{"compound": "Pt2 S3 Se1", "space_group": "P-3m1", "method": "HSE06+D3(BJ)", "remark": "doubtful: it includes the strain energy of another functional's geometry", "PtSe2–PtS2 mixing energy (P-3m1 endmembers as reference) [meV atom⁻¹]": 5.225}